DFT results

compound & space group & case & method & result \\
\hline
NaAgAl₂S₄ & I-4 & biaxially strained by +1% in the (001) plane & r²SCAN+D3(BJ) & volume 22 Å³/atom \\
Cu₂In & C2/c & - & WC & calculated band gap 0.0 eV \\